Computed values

Ge2 O5 Ra1 (Cmce, No. 64) was studied in a search for surface states (r2SCAN), where its calculated energy depth to which empty surface states extend into the bandgap equals 0.00 eV, its calculated energy by which filled surface states extend into the bandgap equals 0.03 eV and its calculated total extent of surface states into the band gap equals 0.03 eV.

Within a search for surface states (r2SCAN), CaBe2N2 (I4/mcm) is found to have a calculated energy depth to which empty surface states extend into the bandgap of 1.80 eV, a calculated energy by which filled surface states extend into the bandgap of 0.00 eV and a calculated total extent of surface states into the band gap of 1.80 eV.

Ba2 O6 Sr1 U1 (Fm-3m, No. 225) was studied in a search for surface states (r2SCAN) (remark: a learned potential puts a cut that couldn't be used 0.10 J/m² lower; the crystal distorts in a learned potential), where its calculated energy depth to which empty surface states extend into the bandgap equals 0.02 eV, its calculated energy by which filled surface states extend into the bandgap equals 0.78 eV and its calculated total extent of surface states into the band gap equals 0.80 eV.

Within a search for surface states (r2SCAN), chalcopyrite MgSnAs2 (I-42d) (remark: may differ on a face or cut of like energy) is found to have a calculated energy depth to which empty surface states extend into the bandgap of 0.00 eV, a calculated energy by which filled surface states extend into the bandgap of 0.00 eV and a calculated total extent of surface states into the band gap of 0.00 eV.

Within a search for surface states (r2SCAN), Ag1 In1 S5 Zn3 (P1, No. 1) (remark: may differ on a face or cut of like energy; a learned potential puts a cut that couldn't be used 0.09 J/m² lower) is found to have a calculated energy depth to which empty surface states extend into the bandgap of 0.00 eV, a calculated energy by which filled surface states extend into the bandgap of 0.25 eV and a calculated total extent of surface states into the band gap of 0.25 eV.

Ca2CuZn2P3 (P63/mmc) was studied in a search for surface states (r2SCAN), where its calculated energy depth to which empty surface states extend into the bandgap equals 0.00 eV, its calculated energy by which filled surface states extend into the bandgap equals 0.00 eV and its calculated total extent of surface states into the band gap equals 0.00 eV.

Within a search for surface states (r2SCAN), wurtz-stannite Cu2MgSiSe4 is found to have a calculated energy depth to which empty surface states extend into the bandgap of 0.00 eV, a calculated energy by which filled surface states extend into the bandgap of 0.00 eV and a calculated total extent of surface states into the band gap of 0.00 eV.

Within a search for surface states (r2SCAN+rVV10), Al1 Cd1 Sb1 Se1 (R3m, No. 160) is found to have a calculated energy depth to which empty surface states extend into the bandgap of 0.00 eV, a calculated energy by which filled surface states extend into the bandgap of 0.00 eV and a calculated total extent of surface states into the band gap of 0.00 eV.

Ag2 Mg1 Si1 Te4 (I-42m, No. 121) was studied in a search for surface states (r2SCAN+rVV10), where its calculated energy depth to which empty surface states extend into the bandgap equals 0.00 eV, its calculated energy by which filled surface states extend into the bandgap equals 0.00 eV and its calculated total extent of surface states into the band gap equals 0.00 eV.

Zr4Sb2O11 (C2/c) was studied in a search for surface states (r2SCAN) (remark: a learned potential puts a cut that couldn't be used 0.14 J/m² lower), where its calculated energy depth to which empty surface states extend into the bandgap equals 0.35 eV, its calculated energy by which filled surface states extend into the bandgap equals 0.50 eV and its calculated total extent of surface states into the band gap equals 0.85 eV.

Within a search for surface states (r2SCAN), Ag3 F6 Zn1 (P2_1/c, No. 14) is found to have a calculated energy depth to which empty surface states extend into the bandgap of 0.00 eV, a calculated energy by which filled surface states extend into the bandgap of 0.06 eV and a calculated total extent of surface states into the band gap of 0.06 eV.

Ba2 O5 Sc2 (Pbam, No. 55) was studied in a search for surface states (r2SCAN) (remark: may differ on a face or cut of like energy), where its calculated energy depth to which empty surface states extend into the bandgap equals 0.30 eV, its calculated energy by which filled surface states extend into the bandgap equals 0.01 eV and its calculated total extent of surface states into the band gap equals 0.31 eV.

Ba2 Ge2 Te5 (Pna2_1, No. 33) was studied in a search for surface states (r2SCAN+rVV10) (remark: may differ on a face or cut of like energy), where its calculated energy depth to which empty surface states extend into the bandgap equals 0.00 eV, its calculated energy by which filled surface states extend into the bandgap equals 0.23 eV and its calculated total extent of surface states into the band gap equals 0.23 eV.

ilmenite-type magnesium metastannate was studied in a search for surface states (r2SCAN), where its calculated energy depth to which empty surface states extend into the bandgap equals 0.00 eV, its calculated energy by which filled surface states extend into the bandgap equals 0.01 eV and its calculated total extent of surface states into the band gap equals 0.01 eV.

Within a search for surface states (r2SCAN), AgAl3As2Te2 (P-4m2) is found to have a calculated energy depth to which empty surface states extend into the bandgap of 0.00 eV, a calculated energy by which filled surface states extend into the bandgap of 0.00 eV and a calculated total extent of surface states into the band gap of 0.00 eV.

Within a search for surface states (r2SCAN), zinc aluminum selenide (I-4, No. 82) (remark: may differ on a face or cut of like energy) is found to have a calculated energy depth to which empty surface states extend into the bandgap of 0.00 eV, a calculated energy by which filled surface states extend into the bandgap of 1.04 eV and a calculated total extent of surface states into the band gap of 1.04 eV.